DFT results

- Mg3Zn2O5 (R-3m), -4.5% biaxial strain in the (0001) plane, other dimensions held: DFT (PBE) average nearest-neighbor distance 2.071 Å, distance from oxygen to the closest atom in its first coordination shell 2.051 Å, maximum distance from O to its first-shell neighbors 2.109 Å